DFT (PBEsol) predicts that a Ru-on-Mg substitution in MgO3Si post-perovskite (sublattice concentration 1/12) has a substitution energy E_sub of 6.87 eV. DFT (PBEsol) predicts that an In-on-Ge substitution in GeO4Zn2 [I41/amd] (sublattice concentration 1/4) has a substitution energy E_sub of 2.24 eV. PET-OMAD-S (machine-learned potential) gives a Sb-on-Mo substitution in AlMoNTi [P63mc] (sublattice concentration 1/8) a substitution energy E_sub of 3.60 eV. PET-MAD-S 1.6 (machine-learned potential) gives a substitutional Sb dopant in cubic diamond (C) (sublattice concentration 1/32) a substitution energy E_sub of 11.90 eV. hybrid DFT (HSE06) gives a Sn-on-vanadium substitution in tetragonal spinel O4V2Zn (sublattice concentration 1/8) (remark: doubtful: the run may have ended in a false, metastable or unconverged electronic or spin state) a substitution energy E_sub of 4.24 eV. optB88-vdW predicts that a Li-on-Ga substitution in GaHfNi [P-62m] (sublattice concentration 1/9) (remark: doubtful: it includes the strain energy of another functional's geometry) has a substitution energy E_sub of 1.37 eV. hybrid DFT (HSE06) gives a Br-on-Te substitution (site 3 of 3) in Mg4S5Te3Zn4 [P3m1] (sublattice concentration 1/9) (remark: doubtful: it includes the strain energy of another functional's geometry) a substitution energy E_sub of 0.49 eV. hybrid DFT (HSE06) predicts that an Ag-on-Na substitution in Hf2N3Na [P-3m1] (sublattice concentration 1/4) (remark: doubtful: it includes the strain energy of another functional's geometry) has a substitution energy E_sub of 2.19 eV. BEEF-vdW predicts that an In-on-Bi substitution in AuBi2Y [P4/mmm] (sublattice concentration 1/16) (remark: doubtful: it includes the strain energy of another functional's geometry) has a substitution energy E_sub of -0.04 eV. r2SCAN+SOC gives a Re-on-Ag substitution in Ag3Pt [Pm-3m] (sublattice concentration 1/24) a substitution energy E_sub of 1.97 eV. r2SCAN+D3(BJ)-ATM gives a Si-on-P substitution (site 2 of 2) in AsGa6P5 [P31m] (sublattice concentration 1/15) (remark: doubtful) a substitution energy E_sub of 1.95 eV. DFT (r2SCAN) predicts that a Bi-on-Sb substitution (4-fold site) in Ca2InRh4Sb3 [C222] (sublattice concentration 1/9) has a substitution energy E_sub of 0.84 eV. PET-MAD-S 1.6 (machine-learned potential) predicts that a Cl-on-Se substitution in La2RhSe [R-3m] (sublattice concentration 1/7) has a substitution energy E_sub of 0.20 eV. rVV10 gives a Cr-on-Mo substitution in MoTe8Ti2W [Pmm2] (sublattice concentration 1/4) a substitution energy E_sub of 0.15 eV. rVV10 gives Sb substituting for Se in TiPt2S5Se [P3m1] (1 in 4) a substitution energy E_sub of 1.54 eV. SG4 predicts that a La-on-Y substitution in Ga4PdRh3Y2 [C222] (sublattice concentration 1/6) (remark: doubtful: it includes the strain energy of another functional's geometry) has a substitution energy E_sub of -0.01 eV. N12 predicts that a Ti-on-Sn substitution in Pd6SnTe2 [Cm] (sublattice concentration 1/4) (remark: doubtful: it includes the strain energy of another functional's geometry) has a substitution energy E_sub of 0.04 eV. hybrid DFT (HSE06) gives an Ag-on-Ru substitution in Al2Ru [I4/mmm] (sublattice concentration 1/16) (remark: doubtful: it includes the strain energy of another functional's geometry) a substitution energy E_sub of 3.63 eV. r2SCAN+rVV10 predicts that Se substituting for Te (site 5 of 5) in HfTi4Te10 [P-3m1] (1 in 30) has a substitution energy E_sub of -0.62 eV. DFT (LDA) gives Bi substituting for Se (site 2 of 2) in SeO2 [Pmc21] (1 in 8) (remark: doubtful: it includes the strain energy of another functional's geometry) a substitution energy E_sub of 0.05 eV. SevenNet-l3i5 (machine-learned potential) predicts that a Sr-on-Ba substitution (next to 6 Ba, 3 Pt and 4 Si) in Ba2PtSi [Amm2] (sublattice concentration 1/16) (remark: doubtful: it relaxed to a cell whose proportions differ from the given one's by over 8%) has a substitution energy E_sub of 0.02 eV. r2SCAN+SOC predicts that a Ga-on-Al substitution (7-fold site) in Al3Cu2Sr [Cmcm] (sublattice concentration 1/12) (remark: doubtful: it includes the strain energy of another functional's geometry) has a substitution energy E_sub of -0.09 eV. PET-OMat-S (machine-learned potential) predicts that a Ga-on-Zn substitution in Cu4Zn3 [R-3] (sublattice concentration 1/12) has a substitution energy E_sub of -0.09 eV. PET-MAD-S 1.6 (machine-learned potential) predicts that a Cd-on-Sn substitution (7-fold site) in Pt3Sn2 [Cmcm] (sublattice concentration 1/12) has a substitution energy E_sub of 0.92 eV. PET-OMat-S (machine-learned potential) predicts that a Cl-on-Se substitution in BiKSeTe [R3m] (sublattice concentration 1/7) has a substitution energy E_sub of -1.07 eV. MACE-MPA-0 (machine-learned potential) gives an Al-on-Ge substitution (site 4 of 4) in GaGe5Mn6Zr [P-6m2] (sublattice concentration 1/15) a substitution energy E_sub of -0.08 eV. DFT (LDA) gives an In-on-Al substitution in AlCu4Ge3Y2 [P-4m2] (sublattice concentration 1/4) (remark: doubtful: it includes the strain energy of another functional's geometry) a substitution energy E_sub of 0.68 eV. r2SCAN+D3(BJ) predicts that an As-on-Ge substitution in LiNbO3-type GeO3Zn (sublattice concentration 1/8) has a substitution energy E_sub of 3.08 eV. r2SCAN+D4 gives P substituting for Se (site 1 of 4) in In3GaSe4 [P-6m2] (1 in 24) a substitution energy E_sub of 1.49 eV. r2SCAN+rVV10 predicts that a Ta-on-Ti substitution in inverse spinel Co2O4Ti [Imma] (sublattice concentration 1/4) (remark: not the ground state) has a substitution energy E_sub of 1.24 eV. mBEEF gives a Ca-on-Sb substitution in tetradymite-type Sb2SeTe2 [R-3m] (sublattice concentration 1/14) (remark: doubtful: it includes the strain energy of another functional's geometry) a substitution energy E_sub of -3.14 eV. GAM gives a Ba-on-Sr substitution (4-fold site) in ordered Sr4.5Ca0.5Si3 [C2/m] (sublattice concentration 1/18) (remark: doubtful: it includes the strain energy of another functional's geometry) a substitution energy E_sub of 0.15 eV.